Q: What does PBEsol give for a (11$\bar{2}$0)-oriented surface of rhombohedral silver bismuth sulfide (AgBiS$_{2}$) in #166 (4.0 Å thick film)?
A: The CBM depth below vacuum is 3.48 eV.

Task: estimate the PBE result for a (110)-oriented surface of cubic hafnium silicate (HfSiO$_{4}$) in #216 (8.7 Å thick film).
Answer: CBM depth below vacuum 5.17 eV

Task: estimate the r²SCAN result for a (010)-oriented surface of monoclinic barium diselenide (BaSe$_{2}$) in #15 (12.0 Å thick film).
Answer: CBM depth below vacuum 3.21 eV

Task: estimate the r²SCAN result for the (11-20) surface of Al5PAs4 in R3m (8.0 Å film).
Answer: CBM depth below vacuum 4.20 eV

Task: estimate the WC result for the (100) surface of AgInSe2 in P4/nmm (7.9 Å film).
Answer: CBM depth below vacuum 4.47 eV

Q: What does RPBE give for the (100) surface of SnSi3 in Pmma (4.0 Å film, hydrogen-capped)?
A: The CBM depth below vacuum is 3.05 eV.

Task: estimate the LDA result for the (11$\bar{2}$0) trigonal ordered Sc$_{0.5}$Al$_{0.5}$N surface in #156 (8.3 Å thick film).
Answer: CBM depth below vacuum 2.41 eV

Task: estimate the PBEsol result for the (11$\bar{2}$0) rhombohedral indium aluminum selenide InAlSe$_{3}$ surface in #161 (13.3 Å thick film).
Answer: CBM depth below vacuum 5.07 eV

Task: estimate the PBE result for the (110) chalcopyrite copper aluminum ditelluride surface (10.8 Å thick film).
Answer: CBM depth below vacuum 4.07 eV

Task: estimate the PBE result for the (11-20) surface of MgBe3O4 in P3m1 (4.3 Å film).
Answer: CBM depth below vacuum 2.20 eV

As measured, Bi2Te3 (R-3m) has an electron affinity of 5.2 eV.
Q: What does PBE+D3(BJ) give for a sheet of Bi2Te3 in R-3m (2 layers)?
A: The CBM depth below vacuum is 4.41 eV.

When Si3N4 (amorphous) is measured, the electron affinity is 2 eV.
Q: What does PBE give for the (0001) surface of beta-Si3N4 in P63/m (5.8 Å film)?
A: The CBM depth below vacuum is 3.77 eV.

Task: estimate the HSE06 result for a 2D slab of ordered AlTe$_{0.5}$Se$_{0.5}$ (remark: doubtful).
Answer: CBM depth below vacuum 3.51 eV

Q: What does WC give for the (010) surface of marcasite-type OsP2 in Pnnm (8.8 Å film)?
A: The CBM depth below vacuum is 5.16 eV.

Task: estimate the LDA result for a (100) slab of germanium telluride (GeTe) (~12 Å thick).
Answer: CBM depth below vacuum 4.01 eV

Task: estimate the r²SCAN result for the (11$\bar{2}$0) rhombohedral In$_{5}$P$_{2}$AsSb$_{2}$ surface in #160 (4.4 Å thick film).
Answer: CBM depth below vacuum 3.55 eV